First-principles data

Calculations on tetragonal VOF₃ (I4̄) with r²SCAN+rVV10 yield a net magnetic moment of 0.00 μB/atom.
Calculations on CsGaS2-mC16 (C2/c) with r²SCAN+rVV10 yield a net magnetic moment of 0.00 μB/atom.
With r²SCAN+rVV10, we obtain for tetragonal Tl₂MnGeTe₄ (I4̄2m) a net magnetic moment of 0.00 μB/atom.
Calculations on triclinic K₄PbO₄ (P1̄) with r2SCAN meta-GGA yield a net magnetic moment of 0.00 μB/atom.
Calculations on K2NiF4-type K₂CoF₄ with r²SCAN+rVV10 yield a net magnetic moment of 0.00 μB/atom.
With r2SCAN meta-GGA, we obtain for cubic Laves phase LuIr₂ a net magnetic moment of 0.00 μB/atom.
Calculations on Ba2CrO4 (P21/m) with DFT (PBE) yield a net magnetic moment of 0.00 μB/atom.
With r2SCAN meta-GGA, we obtain for tetragonal ThRh₂Si₂ (I4/mmm) a net magnetic moment of 0.00 μB/atom.
With r²SCAN+U, we obtain for monoclinic KCuCoF₇ (Pc) a net magnetic moment of 0.00 μB/atom.
Calculations on orthorhombic AsClF₄ (Pmmn) with rev-vdW-DF2 yield a net magnetic moment of 0.00 μB/atom.
With r2SCAN meta-GGA, we obtain for trigonal LiBF₄ (P3₁) a net magnetic moment of 0.00 μB/atom.
Calculations on cubic perovskite KUO₃ with HSE06 hybrid DFT yield a net magnetic moment of 0.00 μB/atom.
With r²SCAN+rVV10, we obtain for monoclinic K₃BP₂ (C2/c) a net magnetic moment of 0.00 μB/atom.
Calculations on Ti7Fe9Si2 (R-3m) with r2SCAN meta-GGA yield a net magnetic moment of 0.64 μB/atom.
Calculations on Li3Tl (Fm-3m) with DFT (PBE) yield a net magnetic moment of 0.00 μB/atom.
Calculations on cubic NaSbSe₂ (Fd3̄m) with r²SCAN+rVV10 yield a net magnetic moment of 0.00 μB/atom.